Q: What does r²SCAN+rVV10 give for a single In adatom at a square-microfacet (A-type) step on the Rh(111) surface (remark: this method missed its lab check on barriers; the slab's magnetism may be an artefact)?
A: The upper-terrace diffusion barrier (hopping) is 0.079 eV, the hopping activation energy along the base of the step is 0.371 eV, the barrier for adatom descent by rolling over the step edge, from the upper-edge site is 0.304 eV, the excess energy of the hop-down transition state over the terrace-hop transition state is 0.290 eV, the push-out barrier for step descent, from the upper edge is 0.812 eV and the Schwoebel barrier for exchange at the step edge (descent saddle less terrace saddle) is 0.797 eV.

Task: estimate the RPBE result for a single Bi adatom at an A step (with a square microfacet) of Zn(0001) (remark: the same calculation in r2SCAN+rVV10 missed its lab check on barriers).
Answer: upper-terrace diffusion barrier (hopping) 0.088 eV, hopping activation energy along the base of the step 0.440 eV, barrier for adatom descent by rolling over the step edge, from the upper-edge site 0.046 eV, excess energy of the hop-down transition state over the terrace-hop transition state -0.042 eV, push-out barrier for step descent, from the upper edge 0.046 eV and Schwoebel barrier for exchange at the step edge (descent saddle less terrace saddle) -0.042 eV

Q: What does RPBE give for a single Pt adatom at a close-packed step of Ir(100) (remark: the same calculation in r2SCAN+rVV10 missed its lab check on barriers)?
A: The upper-terrace diffusion barrier (hopping) is 0.892 eV, the hopping activation energy along the base of the step is 0.675 eV, the barrier for adatom descent by rolling over the step edge, from the upper-edge site is 1.030 eV, the excess energy of the hop-down transition state over the terrace-hop transition state is 0.064 eV, the push-out barrier for step descent, from the upper edge is 1.562 eV and the Schwoebel barrier for exchange at the step edge (descent saddle less terrace saddle) is 0.595 eV.

Task: estimate the r²SCAN+rVV10 result for a Mo monomer at a close-packed step on Nb(110) (remark: this method missed its lab check on barriers; the adatom is metastable, as it's lower once it enters or rearranges the surface; the slab's magnetism may be an artefact).
Answer: upper-terrace diffusion barrier (hopping) 0.372 eV, hopping activation energy along the base of the step 0.369 eV, barrier for adatom descent by rolling over the step edge, from the upper-edge site 1.654 eV, excess energy of the hop-down transition state over the terrace-hop transition state 1.055 eV, push-out barrier for step descent, from the upper edge 0.171 eV and Schwoebel barrier for exchange at the step edge (descent saddle less terrace saddle) -0.428 eV

Q: What does PBEsol give for a single Au adatom at a close-packed step on Au(100) (remark: the same calculation in r2SCAN+rVV10 missed its lab check on barriers)?
A: The upper-terrace diffusion barrier (hopping) is 0.707 eV, the hopping activation energy along the base of the step is 0.477 eV, the barrier for adatom descent by rolling over the step edge, from the upper-edge site is 0.818 eV, the excess energy of the hop-down transition state over the terrace-hop transition state is 0.083 eV, the push-out barrier for step descent, from the upper edge is 0.618 eV and the Schwoebel barrier for exchange at the step edge (descent saddle less terrace saddle) is -0.118 eV.

Q: What does PBEsol give for a single Au adatom at an A step (with a square microfacet) of Mg(0001) (remark: the same calculation in r2SCAN+rVV10 missed its lab check on barriers; the adatom is metastable, as it's lower once it enters or rearranges the surface)?
A: The upper-terrace diffusion barrier (hopping) is 0.032 eV, the hopping activation energy along the base of the step is 0.553 eV, the barrier for adatom descent by rolling over the step edge, from the upper-edge site is 0.343 eV, the excess energy of the hop-down transition state over the terrace-hop transition state is 0.236 eV, the push-out barrier for step descent, from the upper edge is 0.002 eV and the Schwoebel barrier for exchange at the step edge (descent saddle less terrace saddle) is -0.105 eV.

Q: What does RPBE give for a single Fe adatom at a close-packed step of fcc Co(100) (remark: the same calculation in r2SCAN+rVV10 missed its lab check on barriers)?
A: The upper-terrace diffusion barrier (hopping) is 0.595 eV, the hopping activation energy along the base of the step is 0.292 eV, the barrier for adatom descent by rolling over the step edge, from the upper-edge site is 1.002 eV, the excess energy of the hop-down transition state over the terrace-hop transition state is 0.466 eV, the push-out barrier for step descent, from the upper edge is 0.737 eV and the Schwoebel barrier for exchange at the step edge (descent saddle less terrace saddle) is 0.200 eV.

Q: What does r²SCAN+rVV10 give for a Ru monomer at a close-packed step on Pt(100) (remark: this method missed its lab check on barriers)?
A: The upper-terrace diffusion barrier (hopping) is 1.291 eV, the hopping activation energy along the base of the step is 0.832 eV, the barrier for adatom descent by rolling over the step edge, from the upper-edge site is 1.322 eV, the excess energy of the hop-down transition state over the terrace-hop transition state is 0.175 eV, the push-out barrier for step descent, from the upper edge is 0.695 eV and the Schwoebel barrier for exchange at the step edge (descent saddle less terrace saddle) is -0.453 eV.